Computed values

GGA-PBEsol run on (001)-oriented TaMoB surface in Cmcm, #63, slab thickness = 4.7 Å finished: workfunction = 4.15 eV
r2SCAN+rVV10 run on InCrO3 in Pnma, (100) surface, 10.7 Å film (remark: not the ground state) finished: electron affinity χ = 4.44 eV
r2SCAN meta-GGA run on FeB-type TiSi in Pnma, #62, Ag replacing Ti (Ag_Ti), site fraction 1/16 finished: cell length a = 6.552 Å, length of lattice vector b = 3.639 Å, unit cell dimension c = 4.998 Å, average of the 7 shortest interatomic distances from the doping site = 2.687 Å, volumetric strain based on volume per atom = 1.036 %
r2SCAN meta-GGA run on Ba2Cd2Se3SO16 in P1, #1 finished: average distance d_avg from Se to the 4 nearest atoms = 1.657 Å
r2SCAN+SOC run on Y3AgZn2 in P4/mmm, #123 finished: DOS near EF (about ±0.2 eV) = 0.773 states/eV per atom
r2SCAN meta-GGA run on Nb4RhPt3 in P4/mmm, #123 finished: cell length a = 2.810 Å, unit cell dimension c = 16.24 Å
PET-MAD-S 1.6 (machine-learned potential) run on CsRb2Au3SbAs in Cm, #8 finished: V/N = 32.8 Å^3/atom
r2SCAN meta-GGA run on PtAgCu6 in P4/mmm, #123, neutral Ag monovacancy (V_Ag), 32-atom simulation cell, with respect to the elemental phases finished: defect formation enthalpy ΔHf = 1.35 eV
r2SCAN meta-GGA run on Hf3FeCo2 in P-3m1, neutral Hf-on-Fe antisite, 36-atom cell finished: DOS near EF (about ±0.4 eV) = 0.520 states/eV per atom, spin polarisation in the vicinity of the Fermi level = 40.64 %, total spin magnetic moment of the cell = 14.2 μB, largest single-site spin moment (m_max) = 1.340 μB
GGA-PBEsol run on NbRuCo4 in F-43m, Ta substituting for Nb, 1 in 4 finished: cell length a = 6.589 Å, average of the 16 shortest interatomic distances from the doping site = 2.761 Å, volumetric strain based on volume per atom = -0.116 %
AM05 run on β′-Mg9Si5, Bi replacing Si (Bi_Si) (site 3 of 3), site fraction 1/10 finished: DOS near EF (about ±0.4 eV) = 0.226 states/eV per atom
GGA-PBEsol run on Cu2AgIn2Sn in P-4m2, #115 finished: theoretical band-gap energy = 0.00 eV